{"formula": "Pb8Sn2S5Se5", "sg": "P-1, triclinic", "case": "In atom occupying a Sn lattice site, 1 of 4 replaced", "xc": "LDA", "remark": "doubtful", "net spin moment of the cell [μB]": 0.000, "largest spin moment on one atom [μB]": 0.000}
{"formula": "ZnTiNb2O8", "sg": "P2, monoclinic", "case": "neutral Ti antisite on the Nb site (4-fold site), 24-atom simulation cell", "xc": "AM05", "net spin moment of the cell [μB]": 1}